First-principles data

MgGdAg in P$\bar{6}$2m, (10$\bar{1}$0)-oriented surface, t$_{film}$ = 13.2 Å by HSE (remark: not the ground state) -> computed bandgap energy 0.00 eV
ScHfCu in P4/nmm by HSE -> computed bandgap energy 0.00 eV
PtZnIn in F-43m, (110) surface, 6.5 Å film by HSE12s+SOC -> computed bandgap energy 0.00 eV
anti-PbCl2-type Cs$_{2}$S by HSE -> computed bandgap energy 3.08 eV
LaPd$_{2}$GaGe in P4/nmm, (100)-oriented surface, t$_{film}$ = 6.5 Å by GGA-PBEsol -> computed bandgap energy 0.00 eV
BaIn$_{2}$Te$_{4}$ in P4/nbm, (101)-oriented surface, t$_{film}$ = 13.6 Å by HSE12 -> computed bandgap energy 2.08 eV
YRuSb2 in P4/nmm, (100) surface, 13.0 Å film by r²SCAN -> computed bandgap energy 0.00 eV
CrCu8 in I4/mmm, (100) surface, 7.6 Å film by r²SCAN+rVV10 -> computed bandgap energy 0.00 eV